DFT results

WNbSeS₃ (space group Pm, #6); r²SCAN+rVV10; second-order elastic constant C44 13.1 GPa; second-order elastic constant C55 13.6 GPa; second-order elastic constant C66 75.0 GPa; second-order elastic constant C15 -3.7 GPa; second-order elastic constant C25 3.3 GPa; second-order elastic constant C35 -0.2 GPa
HfGd₂S₅ (space group Pnma, #62); r2SCAN; second-order elastic constant C11 129 GPa; second-order elastic constant C12 69.3 GPa; second-order elastic constant C13 50.4 GPa; second-order elastic constant C22 173 GPa; second-order elastic constant C23 62.4 GPa; second-order elastic constant C33 147 GPa